First-principles data

According to G0W0 for the filled bands (from r2SCAN, with r2SCAN's spin-orbit coupling), AgIn2SbTe2 in I-4m2 has an upper valence bandwidth (G₀W₀) of 6.43 eV.